First-principles data

When Y$_4$NiSeS$_2$ (No. 10) is calculated with r2SCAN, the ε$_2$ at 0.5 eV excluding the intraband (Drude) term is 48, the ε$_2$ at 0.75 eV excluding the intraband (Drude) term is 28, the ε$_2$ at 1 eV excluding the intraband (Drude) term is 17, the ε$_2$ at 1.25 eV excluding the intraband (Drude) term is 10, the ε$_2$ at 1.5 eV excluding the intraband (Drude) term is 6.8 and the ε$_2$ at 2 eV excluding the intraband (Drude) term is 7.8. We ran r2SCAN on Rh$_3$B (No. 44) and found that its ε$_2$ at 0.5 eV excluding the intraband (Drude) term is 160, its ε$_2$ at 0.75 eV excluding the intraband (Drude) term is 95, its ε$_2$ at 1 eV excluding the intraband (Drude) term is 63, its ε$_2$ at 1.25 eV excluding the intraband (Drude) term is 42, its ε$_2$ at 1.5 eV excluding the intraband (Drude) term is 30 and its ε$_2$ at 2 eV excluding the intraband (Drude) term is 26. We ran r²SCAN+U on Ni$_2$F$_5$ (No. 12) and found that its ε$_2$ at 3 eV excluding the intraband (Drude) term is 0.84 and its ε$_2$ at 5 eV excluding the intraband (Drude) term is 0.94. We ran r2SCAN on Mn$_3$CrTe$_4$ (No. 164) and found that its ε$_2$ at 0.5 eV excluding the intraband (Drude) term is 1.2, its ε$_2$ at 0.75 eV excluding the intraband (Drude) term is 7.2, its ε$_2$ at 1 eV excluding the intraband (Drude) term is 10, its ε$_2$ at 1.25 eV excluding the intraband (Drude) term is 6.9, its ε$_2$ at 1.5 eV excluding the intraband (Drude) term is 8.6 and its ε$_2$ at 2 eV excluding the intraband (Drude) term is 9.3. We ran r2SCAN on ScNiPd (No. 12) and found that its ε$_2$ at 0.5 eV excluding the intraband (Drude) term is 33, its ε$_2$ at 0.75 eV excluding the intraband (Drude) term is 37, its ε$_2$ at 1 eV excluding the intraband (Drude) term is 34, its ε$_2$ at 1.25 eV excluding the intraband (Drude) term is 30, its ε$_2$ at 1.5 eV excluding the intraband (Drude) term is 25 and its ε$_2$ at 2 eV excluding the intraband (Drude) term is 21. We ran r2SCAN on Pd$_2$Cu$_2$Zn$_3$ (No. 12) and found that its ε$_2$ at 0.5 eV excluding the intraband (Drude) term is 39, its ε$_2$ at 0.75 eV excluding the intraband (Drude) term is 15, its ε$_2$ at 1 eV excluding the intraband (Drude) term is 14, its ε$_2$ at 1.25 eV excluding the intraband (Drude) term is 14, its ε$_2$ at 1.5 eV excluding the intraband (Drude) term is 12 and its ε$_2$ at 2 eV excluding the intraband (Drude) term is 9.1. We ran r²SCAN+rVV10 on Ba2In2Bi2P (C2/m) and found that its ε$_2$ at 0.5 eV excluding the intraband (Drude) term is 34, its ε$_2$ at 0.75 eV excluding the intraband (Drude) term is 18, its ε$_2$ at 1 eV excluding the intraband (Drude) term is 13, its ε$_2$ at 1.25 eV excluding the intraband (Drude) term is 12, its ε$_2$ at 1.5 eV excluding the intraband (Drude) term is 11 and its ε$_2$ at 2 eV excluding the intraband (Drude) term is 9.4. We ran r2SCAN on PdPt9Cu2 (P4/mmm) and found that its ε$_2$ at 3 eV excluding the intraband (Drude) term is 10 and its ε$_2$ at 5 eV excluding the intraband (Drude) term is 4.4.